Computed values

Mg$_3$Y$_3$Au$_2$Al (P-62m, #189), neutral magnesium vacancy, 27-atom cell, μ$_i$ = μ$_i$(pure element) / WC (remark: doubtful: it includes the strain energy of another functional's geometry) / formation energy 0.48 eV
CdZn5S4Se2 (Pm), neutral Se-on-S antisite (site 3 of 4), 24-atom cell, from the pure elements / r²SCAN / formation energy 0.30 eV